orthorhombic Ge3 O8 Sn1 (space group #71), Al at the Ge position (AlGe) by r2SCAN, against HSE06's band edges => acceptor energy level E_A measured from the top of the valence band 0.86 eV, depth of the defect's deepest level from the nearer band edge 0.86 eV
(113)-oriented tetragonal As1 Cu1 Hf1 Si1 surface (space group #129) by r2SCAN meta-GGA => WF 4.49 eV
monoclinic Ca3 Ga2 Ge4 O14 (space group #5) by HSE06 hybrid DFT => calculated minimum direct band gap 5.03 eV, calculated energy gap including spin-orbit interaction 5.03 eV
(001)-oriented monoclinic Ga2 O7 Ti2 surface (space group #14) by r2SCAN meta-GGA => ionisation energy 7.98 eV
pyrochlore Nd2Sn2O7, ion: H, by: interstitial, directions: 1 by a learned potential (on structures that it relaxed and DFT didn't) => MLFF-predicted migration energy E_m of H_i along the easiest route 0.701 eV
trigonal O6 Sn1 Ti2 (space group #162) by r2SCAN+rVV10 => volume per atom 10.7 A^3/atom
defect chalcopyrite MgGa2Se4 by r2SCAN meta-GGA => E_f -0.94 eV/atom
orthorhombic B3 Mn1 Ta1 (space group #63), non-spin-polarized by r2SCAN meta-GGA => volume per atom 8.7 A^3/atom
orthorhombic Al1 Cd1 Sb1 Te1 (space group #31) by HSE06+D3 => calculated energy band gap 2.05 eV
Ca2ZnBi2 (space group Cmc21) by r2SCAN+rVV10 (remark: without spin-orbit coupling) => calculated energy band gap 0.24 eV
tetragonal Ag1 La1 Sb2 (space group #129) by r2SCAN+rVV10 => calculated density 7.71 g/cm^3, formation energy ΔE_cp relative to the most competing phases -63 meV atom⁻¹, E_coh 4.11 eV/atom, density of states at the Fermi level 0.17 per eV per atom
cubic Sn1 Sr3 (space group #221) by r2SCAN meta-GGA => calculated density 4.15 g/cm^3, E_coh 2.61 eV/atom, density of states at the Fermi level 0.204 per eV per atom
tetragonal As4 Be1 Ge2 Zn1 (space group #82) by HSE06 hybrid DFT => calculated minimum direct band gap 1.59 eV, calculated energy gap including spin-orbit interaction 1.19 eV
Sr16HfGe15O48 (space group Fm-3m) by r2SCANh => calculated energy gap including spin-orbit interaction 2.39 eV, calculated density 6.45 g/cm^3, formation energy ΔE_cp relative to the most competing phases 74 meV atom⁻¹
tetragonal Ca1 Cu1 F1 S1 (space group #129) by r2SCAN meta-GGA => E_f -2.29 eV/atom
SrZn2O3 (space group Cmc21) by HSE06 hybrid DFT => magnetic moment per atom 0.00 μ_B/atom
tetragonal Mg1 Nb1 Pt2 (space group #123), neutral Nb vacancy (VNb), Nb-rich chemical potentials by r2SCAN meta-GGA => formation energy 2.55 eV
NbW7 (space group Im-3m), (310) surface by r2SCAN meta-GGA => surface energy 3.93 J/m^2
orthorhombic Cd1 Te2 Tl2 (space group #72) by HSE06 hybrid DFT => calculated minimum direct band gap 1.55 eV
hexagonal Gd3 Rh2 Tl3 (space group #189) by r2SCAN meta-GGA => calculated density 11.33 g/cm^3, formation energy ΔE_cp relative to the most competing phases -7 meV atom⁻¹, E_coh 4.23 eV/atom, density of states at the Fermi level 0.61 per eV per atom
orthorhombic Li4 P4 Sr3 (space group #71) by HSE06 hybrid DFT => calculated minimum direct band gap 0.93 eV, calculated energy gap including spin-orbit interaction 0.80 eV
hexagonal Ga1 N3 Ti4 (space group #194), C interstitial defect (C(i)) by r2SCAN meta-GGA => interstitial carbon binding energy -2.22 eV, ΔV on adding one C atom 5.7 Å^3, change in total cell magnetisation on addition of one carbon atom 0.00 μ_B
monoclinic B16 Co15 Si1 (space group #8) by r2SCAN meta-GGA => calculated density 7.36 g/cm^3, formation energy ΔE_cp relative to the most competing phases 68 meV atom⁻¹, E_coh 5.67 eV/atom, density of states at the Fermi level 0.25 per eV per atom
hexagonal Dy1 In1 Pt2 (space group #194), neutral In vacancy (VIn), In-rich chemical potentials by r2SCAN meta-GGA => formation energy 2.28 eV